According to r²SCAN ΔSCF on r²SCAN+rVV10 geometries, a surface Zr atom (bonded to 6 O; 1.4 Å below the adsorbate-free surface's top heavy atom) beside the adsorbed product of the step O-H* + O-Hf(C5H5)(NMe2)2* → (O)2Hf(C5H5)(NMe2)* + HNMe2 (earlier: HfCp(NMe2)3 binds at O-H and loses NMe2 as HNMe2) on (-111)-oriented monoclinic ZrO2 after surface hydroxylation (4.5 × 10¹⁴ OH/cm² in bridging sites) (coverage 0.75 × 10¹⁴ cm⁻²) (remark: its lab check passed, but had no case like this; its calibration, in a metal, may not carry over; the product may have lower forms; less sure for a transition metal in a compound) has a Zr 3d5/2 BE (vs. E_vac of the adsorbate-free surface, one-point calibration to experiment) of 186.41 eV. At the HSE06 ΔSCF on r²SCAN+rVV10 geometries level, a Zr atom (bonded to 4 I, and to O of the surface) of intact adsorbed ZrI4 on (101) surface of α-cristobalite SiO2 with a single-silanol density of 4.9 nm⁻² (coverage 0.61 × 10¹⁴ cm⁻²) (remark: its lab check passed, but had no case like this; its calibration, in a metal, may not carry over; less sure for a transition metal in a compound) shows a Zr 3d5/2 BE (vs. E_vac of the adsorbate-free surface, one-point calibration to experiment) of 187.45 eV. According to PBEsol ΔSCF on r²SCAN+rVV10 geometries, a Zr atom (bonded to 4 Cl, and to O of the surface) of intact adsorbed ZrCl4 on O-terminated TiN(111) (1 ML of O on the sites of the next N layer, with H on one third of the O atoms) (coverage 1.08 × 10¹⁴ cm⁻²) (remark: its lab check passed, but had no case like this; an idealized termination; its calibration, in a metal, may not carry over; less sure for a transition metal in a compound) has a Zr 3d5/2 core-electron binding energy (CEBE) from EF on a scale anchored to one measured line of 181.30 eV. At the RPBE ΔSCF on r²SCAN+rVV10 geometries level, a Zr atom (bonded to 4 N, and to 2 O of the surface) of intact adsorbed Zr(NMe2)4 on Mo(110), with half a layer of O in threefold hollows (2×1) (coverage 0.89 per nm²) (remark: its lab check passed, but had no case like this; partly dissociated, with a bond stretched by over 18%; its calibration, in a metal, may not carry over; less sure for a transition metal in a compound) shows a Zr 3d5/2 core-electron binding energy (CEBE) from EF on a scale anchored to one measured line of 180.65 eV. At the HSE06 ΔSCF on r²SCAN+rVV10 geometries level, a Zr atom (in Cl3Zr; bonded to 3 Cl, and to 3 O of the surface) of the adsorbed product of the step O-H* + ZrCl4 → O-ZrCl3* + HCl on hydroxylated α-Al2O3(0001), with 15.3 bridging OH per nm² (coverage 0.73 per nm²) (remark: its lab check passed, but had no case like this; its calibration, in a metal, may not carry over; the product may have lower forms; less sure for a transition metal in a compound) shows a Zr 3d5/2 BE (vs. E_vac of the adsorbate-free surface, one-point calibration to experiment) of 186.32 eV. According to r²SCAN ΔSCF on r²SCAN+rVV10 geometries, a Zr atom (in C8H24N4Zr; bonded to 4 N, and to Cl of the surface) of reacted Zr(NMe2)4 (split into C6H18ClN3Zr (with Cl from the slab, with no bond to the surface) and C2H6N (on Si)) on Cl-terminated Si(100)-(2×1) (one Cl per dimer atom) (coverage 0.85 × 10¹⁴ cm⁻²) (remark: its lab check passed, but had no case like this; its calibration, in a metal, may not carry over; other products may be lower; less sure for a transition metal in a compound) has a Zr 3d5/2 BE (vs. E_vac of the adsorbate-free surface, one-point calibration to experiment) of 185.76 eV. At the HSE06 ΔSCF on r²SCAN+rVV10 geometries level, a Zr atom (in C7H13N2Zr; bonded to 2 N and 5 C, and to N of the surface) of the adsorbed product of the step N-Zr(C5H5)(NMe2)2* + NH3 → N-Zr(C5H5)(NH2)(NMe2)* + HNMe2 (earlier: ZrCp(NMe2)3 binds at N-H and loses NMe2 as HNMe2) on β-Si3N4(0001) with 6.0 NH2 and 6.0 NH per nm² (coverage 0.67 per nm²) (remark: its lab check passed, but had no case like this; its calibration, in a metal, may not carry over; the product may have lower forms; less sure for a transition metal in a compound) shows a Zr 3d5/2 BE (vs. E_vac of the adsorbate-free surface, one-point calibration to experiment) of 184.52 eV. At the RPBE ΔSCF on r²SCAN+rVV10 geometries level, a Zr atom (bonded to 4 Cl, and to O and Ru of the surface) of intact adsorbed ZrCl4 on Ru(0001), with a quarter layer of O in hcp hollows (2×2) (coverage 0.99 per nm²) (remark: its lab check passed, but had no case like this; its calibration, in a metal, may not carry over; less sure for a transition metal in a compound) shows a Zr 3d5/2 core-electron binding energy (CEBE) from EF on a scale anchored to one measured line of 180.74 eV.